Computed values

| Crystal | Symmetry | Case | Theory | Remark | Result |
|---|---|---|---|---|---|
| TiAl2 | I41/amd | Co substituting for Ti, 1 in 8 | DFT (PBEsol) | - | lattice constant a 3.918 Å; lattice constant c 23.89 Å; mean distance from the doped site to its 12 nearest neighbours 2.775 Å; change in volume per atom -1.762 % |
| Co$_2$NiCu | R3m, #160 | (11-20) surface, d$_{slab}$ = 4.9 Å | DFT (PBEsol) | - | work function 4.5 eV |
| Sc$_4$BiTeS$_2$ | Pmmm, #47 | - | DFT (PBEsol) | doubtful: the cell and its end members may not have kept one structure | energy of mixing from Sc4BiS3 and Sc4BiTe3 in the Pmmm structure 122.9 meV/atom |
| MoRu$_6$Al$_5$ | Immm, #71 | (001) surface, d$_{slab}$ = 6.3 Å | r2SCAN meta-GGA | - | mean distance to the nearest neighbour 2.562 Å; distance between the film's outermost nuclei 4.257 Å; shortest distance between two atoms 2.547 Å |